First-principles data

We ran HSE06+D3(BJ) on PtTiSTe₃ in P3m1, no. 156 and found that its density of states within about 0.4 eV of the Fermi level is 0.322 states/eV per atom, its spin polarisation near the Fermi level is 50.70 % and its largest spin moment on one atom is 0.255 μB.

We ran r2SCAN on a Cl atom occupying an O lattice site (next to 2 Al, 1 Fe and 1 Mg) in AlFeMgO₄ in Imma, no. 74 (1 out of 16) and found that its lattice constant a is 5.845 Å, its lattice constant b is 5.870 Å, its lattice constant c is 8.400 Å, its mean distance from the doped site to its 4 nearest neighbours is 2.407 Å and its change in volume per atom is 4.573 %.

When a neutral vacancy on the Ga sublattice in NbGaO₄ in I4₁md, no. 109 (vs. pure elements, 36 atoms/cell) is calculated with HSE06, the defect formation energy is 9.44 eV.

We ran HSE06 on the (110) ZnBeS₂ surface in I4̄2d, no. 122 (7.2 Å thin film) and found that its electron affinity is 2.69 eV.

We ran vdW-DF3-opt1 on GaIn₂AlP₃Sb in Pm, no. 6 and found that its energy of formation is -0.26 eV/atom.

We ran r2SCAN on the (001) Ag₄Zr surface in Immm, no. 71 (14.5 Å thin film) and found that its density of states within about 0.2 eV of the Fermi level is 0.445 states/eV per atom.

We ran r2SCAN on a two-dimensional (2D) nanosheet of CuC₃NH₄I and found that its ionization energy is 4.54 eV.

We ran PBEsol+D3(BJ) on InSeF in C2/m, no. 12 (remark: doubtful) and found that its hole mass (harmonic mean over directions) is 0.732 m_e.